DFT results

Compound & Space group & Theory & 400–700 nm absorption cross section per volume of a sphere in water in the small-particle limit [μm²/μm³] & 700–1350 nm absorption cross section per volume of a sphere in water in the small-particle limit [μm²/μm³] \\
\hline
Ba2Pd6SnGe & C2/m & r2SCAN meta-GGA & 19 & 7.1 \\
Mg5PtIn & P4/mmm & r2SCAN meta-GGA & 14 & 3.9 \\
tetragonal TaRh2 & I4_1/amd & r2SCAN meta-GGA & 7.7 & 2.7 \\
monoclinic Zr5Ir & C2/m & r2SCAN meta-GGA & 14 & 4.4 \\
tetragonal La2Pd4GeP3 & P4mm & r2SCAN meta-GGA & 17 & 8.2 \\
tetragonal TaCoGa2 & P4/mmm & r2SCAN meta-GGA & 15 & 4.8 \\
orthorhombic Sc2ZnSb & Amm2 & r2SCAN meta-GGA & 14 & 9.2 \\
monoclinic La7Ir5 & C2/m & r2SCAN meta-GGA & 12 & 6.9 \\
PaPd6Cu & P4/mmm & r2SCAN meta-GGA & 10 & 4.3 \\
tetragonal La2Zn4Al3Ge & P-4m2 & r2SCAN meta-GGA & 12 & 4.8 \\
tetragonal SrTiNiP2 & I-4m2 & r2SCAN meta-GGA & 14 & 4.9 \\
hexagonal WCoP2 & P6_3/mmc & r2SCAN meta-GGA & 12 & 4.9 \\
monoclinic In7Sn3Bi2 & P2/m & r2SCAN meta-GGA & 6.2 & 1.4 \\
tetragonal HoCoIn5 & P4/mmm & r2SCAN meta-GGA & 10 & 4.7 \\
rhombohedral Hf2SnB & R-3m & r2SCAN meta-GGA & 13 & 4.9 \\
orthorhombic BaAgAu3 & Cmcm & r2SCAN meta-GGA & 25 & 5.3 \\
tetragonal Li4MgPt2In & P-4m2 & r2SCAN meta-GGA & 30 & 3.1 \\
orthorhombic LaPdIn & Pnma & r2SCAN meta-GGA & 18 & 4.6 \\
cubic La6Ga2NF & Fm-3m & r²SCAN+rVV10 & 23 & 5.0 \\
monoclinic CaPt2Bi2 & P2_1/m & r²SCAN+rVV10 & 17 & 6.1 \\
Rh3ZnIn3 & R-3m & r2SCAN meta-GGA & 26 & 5.5 \\
rhombohedral Zr4IrCu3 & R-3m & r2SCAN meta-GGA & 21 & 4.6 \\
orthorhombic Sr2Au3Sb & Fmmm & r2SCAN meta-GGA & 22 & 4.3 \\
tetragonal Ca4RhAg & P4/mmm & r2SCAN meta-GGA & 34 & 4.7 \\